Computed values

N(CH3)2/η2-CuAl(001) (Al/Cu-terminated, b < c < a setting) (1.23 nm² cell) was studied in rev-vdW-DF2 (remark: not checked against measurements; the surface itself rearranges; may be far too high, as forms that rebuild the surface were set aside), where its average formation energy per adsorbate at a coverage of 6.5 nm⁻², relative to gas-phase CH4, NH3 and H2 equals 1.72 eV.

atomic Ni adlayer on Al-terminated Ni2Al3(10-11) (1.21 nm² cell) was studied in rev-vdW-DF2 (remark: not checked against measurements; at best metastable in rev-vdW-DF2), where its average formation energy per adsorbed species at 24.0 per square nanometre, referred to solid nickel equals 0.05 eV.

Within optB88-vdW//rev-vdW-DF2, NH adsorbates on θ-CuAl2(101) with Al/Cu termination (1.41 nm² cell) (remark: not checked against measurements; lies above a mixture of thinner and denser layers in rev-vdW-DF2) is found to have an average formation energy per adsorbate at a coverage of 2.1 nm⁻², relative to gas-phase NH3 and H2 of -0.99 eV.